r²SCAN+rVV10 predicts that Ca3HgO4 (Pmmn, no. 59) has a magnetization M of 0.00 Bohr magnetons per atom. r2SCAN predicts that Ca3Cu3Ga8 (Immm, no. 71) has a magnetization M of 0.00 Bohr magnetons per atom. HSE06+D3 gives CaGe2O3 (Pnma) a magnetization M of 0.00 Bohr magnetons per atom. r2SCAN predicts that L10 PtCd has a magnetization M of 0.00 Bohr magnetons per atom. r2SCAN gives Sc6Mg3O (R-3m, no. 166) (remark: the magnetic order is undecided) a magnetization M of 0.44 Bohr magnetons per atom. r²SCAN+rVV10 predicts that AgHg2InSe4 (Cm, no. 8) has a magnetization M of 0.00 Bohr magnetons per atom. vdW-DF-cx predicts that ScInS3 (R3m, no. 160) has a magnetization M of 0.00 Bohr magnetons per atom. r²SCAN+D4 gives ZrCl (R-3m, no. 166) a magnetization M of 0.00 Bohr magnetons per atom. rev-vdW-DF2 predicts that Hg3BeS4 (I-42m, no. 121) has a magnetization M of 0.00 Bohr magnetons per atom. r2SCAN gives Fe4Ge (I4/m, no. 87) a magnetization M of 2.06 Bohr magnetons per atom. r²SCANh predicts that BaCdGa4O8 (P-31m) has a magnetization M of 0.00 Bohr magnetons per atom. r2SCAN gives LaSc2S4 (Pnma, no. 62) a magnetization M of 0.00 Bohr magnetons per atom. r2SCAN gives Mn2FeGe3 (Cmmm, no. 65) a magnetization M of 1.03 Bohr magnetons per atom. r2SCAN gives Zr5CdPb3 (P63/mcm, no. 193) a magnetization M of 0.00 Bohr magnetons per atom. r2SCAN gives CaFe3Al9 (C2/m, no. 12) a magnetization M of 0.39 Bohr magnetons per atom. r²SCAN+rVV10 gives BiInSe3 (P21/m, no. 11) a magnetization M of 0.00 Bohr magnetons per atom. r²SCAN+rVV10 gives SrLa4Zn5 (P4/mmm, no. 123) (remark: the magnetic order is undecided) a magnetization M of 0.00 Bohr magnetons per atom. HSEsol gives CuGa3As2Te2 (P-4m2, no. 115) a magnetization M of 0.00 Bohr magnetons per atom. HSE06+D3 gives orthorhombic-I ZrO2 a magnetization M of 0.00 Bohr magnetons per atom. r2SCAN predicts that ThHf2Co9 (R-3m, no. 166) has a magnetization M of 0.87 Bohr magnetons per atom. r²SCANh predicts that TiGeO4 (Cmmm, no. 65) has a magnetization M of 0.00 Bohr magnetons per atom. revTPSS predicts that CaNi3 (R-3m, no. 166) (remark: the magnetic order is undecided) has a magnetization M of 0.23 Bohr magnetons per atom. r²SCAN+rVV10 gives AgSbS (Pnma, no. 62) a magnetization M of 0.00 Bohr magnetons per atom. r2SCAN gives SrIr3B2 (P6/mmm, no. 191) a magnetization M of 0.00 Bohr magnetons per atom. HSE06 predicts that Sr4HfTi3O12 (I4mm, no. 107) has a magnetization M of 0.00 Bohr magnetons per atom. r2SCAN predicts that Ni2V4O9 (Cc, no. 9) has a magnetization M of 0.13 Bohr magnetons per atom. r²SCAN+U gives Ni11NbO8(BO3)4 (Pmc21, no. 26) (remark: the magnetic order is undecided) a magnetization M of 0.03 Bohr magnetons per atom. r²SCAN+rVV10 gives Ba3Sn2 (P43212, no. 96) a magnetization M of 0.00 Bohr magnetons per atom. r2SCAN gives Y4GeS3 (R-3m, no. 166) a magnetization M of 0.00 Bohr magnetons per atom. HSE06 predicts that Hg3(AsO4)2 (Cmce) has a magnetization M of 0.00 Bohr magnetons per atom. r2SCAN gives BeSiAsP (I212121, no. 24) a magnetization M of 0.00 Bohr magnetons per atom. r2SCAN gives Hf2NbSi2 (P4/mbm) a magnetization M of 0.00 Bohr magnetons per atom.